{"formula": "β-Si₃N₄(101̄0) (bare, then 2 N exchanged for 3 O, 0.8/nm²)", "case": "recoil ejection of Si from the surface, out-of-plane outward kick to Si, recoil energy 22.26 eV, surface bonds 3 Si-N and 1 Si-O, 2.20 Å below the highest atom, 1.32 nm² cell, T 0 K, one MD run", "xc": "r²SCAN molecular dynamics", "force pulling the Si back (at 4.44 fs) [eV/Å]": 5.19, "force pulling the Si back (at 9.16 fs) [eV/Å]": 3.09, "force pulling the Si back (at 13.32 fs) [eV/Å]": 5.51, "force pulling the Si back (at 18.73 fs) [eV/Å]": 5.09, "force pulling the Si back (at 23.74 fs) [eV/Å]": 5.93, "force pulling the Si back (at 30.65 fs) [eV/Å]": 5.90}